Calculated properties

According to PBE0@PBE, ordered In0.5Al0.5Sb [R3m, no. 160] ([0001] axis strained uniaxially by -3%) has a calculated band gap of 1.36 eV.